Computed values

tetragonal AgAlSiTe4 (I-4)
functional: r²SCAN+rVV10 and r²SCAN
strongest infrared line: 306 cm-1
strongest infrared line's intensity: 528 km/mol
total infrared intensity: 1506 km/mol
highest polar longitudinal frequency: 369 cm-1